Simulation summary

SiMe4 adsorbed on a free monolayer of WSe2, adsorbed as the whole molecule, 0.66 per square nanometre by r2SCAN+rVV10 (remark: not checked against measurements) -> adsorption energy (negative if bound) -0.35 eV